Computed values

We ran LAK on r2SCAN geometries on an O atom (bonded to 2 In and 2 Zn; 3.95 Å from the defect) at an O vacancy holding one H (charge -1; as H on metal; the missing O was bonded to 3 In; nearest metals In at 1.4 Å, In at 2.2 Å, In at 2.6 Å, In at 3.6 Å and Ga at 3.8 Å) in amorphous In-Ga-Zn-O (In:Ga:Zn = 4:1:1) (remark: such values missed their lab check; a learned potential made the glass; metals trap two of the electrons, and in HSE06 such forms are almost never as stable as charge +1; includes a lasting rearrangement of the glass) and found that its oxygen-17 quadrupolar coupling C_Q is 3.60 MHz. We ran r2SCAN meta-GGA on an O atom (bonded to 2 Ga and 1 Zn; to 1 In, 2 Ga and 1 Zn without the defect; 2.86 Å from the defect) at an O vacancy (charge +2; the missing O was bonded to 1 In, 1 Ga and 1 Zn; nearest metals Ga at 2.4 Å, In at 2.5 Å, Zn at 2.6 Å, Ga at 2.8 Å and Zn at 3.3 Å) in underdense amorphous InGaZnO₄ of density 5.24 g/cm³ (remark: such values missed their lab check; a learned potential made the glass) and found that its oxygen-17 quadrupolar coupling C_Q is -3.33 MHz and its electric field gradient asymmetry parameter is 0.79. When an O atom (bonded to 3 In at 2.14 to 2.18 Å) in amorphous indium zinc oxide with an atomic In:Zn ratio of 2:1 (sample 7, generated by quenching, no defect introduced) is calculated with LAK on r2SCAN geometries (remark: such values missed their lab check; a learned potential made the glass), the oxygen-17 quadrupolar coupling C_Q is 3.95 MHz. We ran LAK on r2SCAN geometries on an O atom (bonded to 1 Ga and 2 Zn at 1.82 to 2.01 Å) in amorphous Ga-Zn oxide (Ga:Zn = 1:1) (defect-free, quenched sample 6) (remark: such values missed their lab check; a learned potential made the glass) and found that its oxygen-17 quadrupolar coupling C_Q is 3.22 MHz.